## BiBa4As(110) surface (space group P4/nmm)
PBE results
γ_surf: 0.27 J/m^2

## fourfold F beside Ti in Y2O3 at Δμ(O) = −4.5 eV
VASP (PBEsol, Makov-Payne) results
remark: Fermi level 2 eV below the conduction edge
defect formation energy: -2.79 eV

## Rh3Ru3CaP4 (space group P-6m2)
r2SCAN results
formation energy: -0.87 eV atom⁻¹

## SnS containing 10^19.7 Na atoms/cm³, grown at 280 °C and anion richness 1 (0 = anion-poor, 1 = anion-rich)
VASP (PBEsol) results
log10 of the hole concentration in cm⁻³: 19.70
acceptor ionization energy: 0.00140 eV
chemical-potential supersaturation: -0.0994 eV

## WCs3O4F (space group I4/mcm)
r2SCAN results
electron self-trapping energy: 1.13 eV
electron polaron level depth (E_CBM − ε_pol): 2.76 eV
depth of the self-trapped electron level on W: 2.76 eV

## hexagonal boron nitride with substitutional carbon at B(0,0), B(1,0), B(1,1), N(0,-1), N(0,0) and N(1,1), oxygen at N(2,1) and beryllium at B(1,-1) under an applied strain of (+1%, 0%)
ΔSCF with r2SCAN (spin-purified singlet) results
no-phonon line energy: 2.260 eV

## dilute solid solution of cadmium in copper held at 415 °C and −0.8 GPa
Our DFT code (LDA) results
remark: positive pressure is hydrostatic tension
solute–vacancy exchange migration energy Em: 0.495 eV
log10 of the solute diffusion coefficient in cm²/s: -16.74

## AgNaH2 (space group I-42d)
r2SCAN results
total magnetic moment per atom: 0.00 Bohr magnetons per atom

## CN|Si1Ge1Si1|F at −1.2% strain with 20×10¹² holes per cm²
VASP (PBE, rigid bands) results
Stark shift of the band gap: 19 meV
gate voltage: -5.40 V
capacitive equivalent thickness: 1.78 nm

## K2PtPb (space group P63/mmc)
r2SCAN+rVV10 results
theoretical density: 6.92 g cm⁻³
cohesive energy per atom: 2.95 eV atom⁻¹
D(EF): 0.69 per eV per atom

## AcTe (space group Fm-3m)
r2SCAN+rVV10 results
total magnetic moment per atom: 0.00 Bohr magnetons per atom

## (001) surface of silicon after addition of 1 Al and 2 O (geometry 083788)
Our DFT code (PBEsol) results
energy relative to the starting structure: 0.62 eV

## CuRhNdGe2 (space group Cmme)
r2SCAN results
theoretical density: 8.50 g cm⁻³
D(EF): 0.363 per eV per atom

## CuInSe2, doped with 10^20.5 cm⁻³ Cd, grown at 900 °C with anion share 1 and copper share 1
VASP (PBEsol with hybrid band edges) results
remark: a lower limit
common logarithm of the solubility per cubic centimeter: 21.50

## LiI·H2O (space group Imma)
r2SCAN results
total magnetic moment per atom: 0.00 Bohr magnetons per atom

## MoCuSe2F (space group P-6m2)
r2SCAN results
formation energy: -0.87 eV atom⁻¹

## Ni4GeP (space group P21/m)
r2SCAN results
average volume per atom: 11.4 A^3/atom

## NiNp2B2N2 (space group P-4m2)
r2SCAN results
largest atomic magnetic moment: 3.14 Bohr magnetons
saturation magnetisation μ_0M_s: 0.00 T
magnitude of the spin polarisation P at the Fermi energy: 0.0 %
energy advantage of parallel spin alignment over the best alternative arrangement: -49 meV per magnetic atom

## MgPbF6(01-15) surface (space group R-3)
r2SCAN results
ΔE_ads(CO) with the XC functional of this run: -0.57 eV

## Na2SbF5 (sodium pentafluoroantimonate) (space group P1)
r2SCAN results
theoretical density: 3.62 g cm⁻³
experiment: Na2SbF5 (orthorhombic, P212121): density = 3.541 g/cm³ (X-ray)

## AlVNi2 (space group Fm-3m)
r2SCAN results
total magnetic moment per atom: 0.00 Bohr magnetons per atom

## 10^20 cm⁻³ Ga-doped Si–5 at.% Ge grown at a temperature of 700 °C
VASP (PBEsol with hybrid band edges) results
remark: in holes, at the solubility limit
log₁₀ of the upper limit on doping in cm⁻³: 19.01

## LuSF (space group R-3m)
r2SCAN, with faces that a learned potential relaxed and DFT didn't results
formation energy of a 5 nm nanoparticle from MLIP-relaxed slabs (no DFT relaxation): -3.101 eV atom⁻¹

## CoFePr2Si6(201) surface (space group P4mm), ISPIN = 1
r2SCAN results
γ_surf: 1.52 J/m^2